Computed values

crystal, space group, case, method, frequency at 50% cumulative lattice thermal conductivity [cm⁻¹], frequency at 90% cumulative lattice thermal conductivity [cm⁻¹]
PtGe2Te2S2, #12, at 600 K, r2SCAN+rVV10, 43, 115
CaZn2N2, #164, at 600 K, r2SCAN meta-GGA, 78, 224
ordered Hf0.5Ti0.5O2, #18, at 600 K, r2SCAN meta-GGA, 63, 283
AlPSeS3, #1, at 600 K, r2SCAN meta-GGA, 47, 136
YMgGaS4, Imma, at 300 K, r2SCAN meta-GGA, 49, 126
TiCl3, #15, at 300 K, r2SCAN+U+rVV10, 53, 134
MgMnV(PO4)2F2, #2, at 600 K, r2SCAN+U, 88, 318
Cr2VSe4, #12, at 600 K, r2SCAN meta-GGA, 66, 136
Mg3Nb2O8, C2/m, at 300 K, r2SCAN meta-GGA, 75, 228
Ba3Cu2O4F2, #139, at 300 K, r2SCAN meta-GGA, 77, 284
Ca3Cu2Zn2As4, #164, at 300 K, r2SCAN meta-GGA, 55, 119
L10 MnGa, -, at 600 K, r2SCAN meta-GGA, 128, 192